First-principles data

At the derived from HSE06 and from an estimate of the branch point (r²SCAN) level, ZnIn₂SnO₆ [No. 73] shows a shifted height of the branch point above the conduction-band bottom of 0.43 eV.

According to r²SCAN+rVV10, the orthorhombic InSbS₃ (001)/rhombohedral RbTmS₂ (10-14) interface has a work of separation of 0.668 J/m², a shortest distance across of 2.78 Å and an interface dipole of 1.03 eV.

At the r²SCAN+rVV10 with HSE06 band edges level, Pnma TiSi(110) on Ibam Ba2ZnBi2(010) (remark: this method failed a lab check: a barrier's change between two metals on one substrate) shows an electron barrier of 0.150 eV and a hole barrier of -0.118 eV.

At the r²SCAN+rVV10 level, the rhombohedral Ba₃W₂O₉ (11-23)/rhombohedral LaAlO₃ (11-20) interface shows a work of separation of 1.25 J/m², a shortest distance across of 1.85 Å and an interface dipole of -0.839 eV.

According to DFT (r2SCAN), LuB₃ [No. 51] has a density of 8.60 g/cm³, an energy above competing phases of 71 meV/atom, a cohesive energy of 6.32 eV/atom and a states at Fermi level of 0.16 per eV per atom.

At the HSE06+SOC level, the In₀.₆₂₅Al₀.₀₆₂₅Ga₀.₃₁₂₅As/In₀.₄₃₇₅Al₀.₄₃₇₅Ga₀.₁₂₅As heterojunction, strained to InP (001) shows an electron barrier from the first layer into the second of 0.458 eV, a hole barrier from the first layer into the second of 0.205 eV, a computed first layer's gap of 0.630 eV and a computed second layer's gap of 1.29 eV.

In experiments on the interface of Si with Ge, the conduction band offset is 0.15 eV (in size, electron affinity difference from n-n heterojunction barriers, current density) and the valence band offset is 0.39 eV (Ge's edge is the higher, (001) face, Ge deposited by CVD on (001) Si, probably not pseudomorphic, reverse-bias capacitance). At the HSE06+SOC level, the Ge/Si heterojunction, strained to Si₀.₇₁₈₇₅Ge₀.₂₈₁₂₅ (001) shows an electron barrier from the first layer into the second of -0.568 eV, a hole barrier from the first layer into the second of 0.907 eV, a computed first layer's gap of 0.600 eV and a computed second layer's gap of 0.940 eV.

According to r²SCAN+rVV10 with HSE06 band edges, a vertical PtSe₂/MoTe₂ heterostructure of monolayers (remark: this method failed a lab check: barrier for holes) has a hole barrier from the lower sheet into the upper of 0.644 eV.

At the r²SCAN+rVV10 with HSE06 band edges level, hexagonal ZnO (10-10) deposited on 6H SiC (0001)B shows a valence offset (film less substrate) of -2.17 eV and a conduction offset (film less substrate) of -2.57 eV.

At the r²SCAN+rVV10 level, the rock-salt KF (100)/tetragonal HfO₂ (001) interface shows a work of separation of 0.504 J/m², a shortest distance across of 2.79 Å and an interface dipole of -1.74 eV.

According to r²SCAN+rVV10, monolayer antimonene on Mg(0001) has a unrelaxed work of separation of 0.469 J/m², a spacing of 2.79 Å, a work function of the contact of 3.93 eV and a change of vacuum level on adding the sheet of 0.232 eV.

At the r²SCAN+rVV10 with HSE06 band edges level, P42/mnm TaO2(100) on R-3c Al2O3(0001) (remark: this method failed a lab check: a barrier's change between two metals on one substrate) shows an electron barrier of 5.82 eV and a hole barrier of 2.38 eV.

According to DFT (r2SCAN), the (121) surface plane of Ti₃P [No. 82] has a surface energy of 2.29 J/m².

According to HSE06+SOC, In0.5625Al0.125Ga0.3125As/AlAs0.5Sb0.5 on InP(001) has an electron barrier from the first layer into the second of 0.811 eV, a hole barrier from the first layer into the second of -0.0156 eV, a computed first layer's gap of 0.771 eV and a computed second layer's gap of 1.57 eV.

According to r²SCAN+rVV10, the tetragonal CrO₂ (100)/bcc V (100) interface, coincidence cell 2 has a work of separation of 4.71 J/m², a shortest distance across of 1.74 Å and a contact potential of 2.59 eV.

At the r²SCAN+rVV10 level, the fcc Pt (110)/orthorhombic PbZrO₃ (100) interface shows a shortest distance across of 2.04 Å and an interface dipole of 0.904 eV.

At the r²SCAN+rVV10 level, the rock-salt ErAs (100)/cubic ZnS (110) interface shows a shortest distance across of 2.57 Å and an interface dipole of -0.790 eV.

At the r²SCAN+rVV10 level, DyNi₂Si₂ [No. 139] (partner: Cu(001)) shows a work of adhesion to Cu(001) by r2SCAN+rVV10 of 3.28 J/m², a wetting ratio with Cu(001) by r2SCAN+rVV10 of 0.80 and an energy of the interface with Cu(001) by r2SCAN+rVV10 of 0.85 J/m².

According to r²SCAN+rVV10, the body-centered tetragonal In (101)/layered LiNbO₂ (0001) interface has a shortest distance across of 3.00 Å and an interface dipole of 2.36 eV.

At the r²SCAN+rVV10 level, Pnma Ru4Si3(001) on I4/mmm Th2N2Te(102) shows a shortest distance across of 1.77 Å and an interface dipole of 1.50 eV.

At the r²SCAN+rVV10 level, Mo (110) in contact with CaWO₄ (112) (scheelite structure) (remark: this method failed a lab check: a work of adhesion's change between two substrates) shows a work of separation of 1.24 J/m², a work of adhesion (at most twice the metal's surface energy) of 1.24 J/m² and a contact angle of 129 degrees.

At the r²SCAN+rVV10 with HSE06 band edges level, I41/amd LuPO4(100) on Fd-3m Si(111) shows a valence offset (film less substrate) of -4.82 eV and a conduction offset (film less substrate) of 2.36 eV.

At the r²SCAN with HSE06 band edges level, the La₃Ir/a-ZrO₂ interface (remark: a learned potential made the glass; doubtful) shows a hole barrier of 4.33 eV.

According to r²SCAN+rVV10, the cubic ScAl₃ (100)/cubic NaCl (100) interface (remark: this method failed a lab check: work of separation) has a work of separation of 0.822 J/m².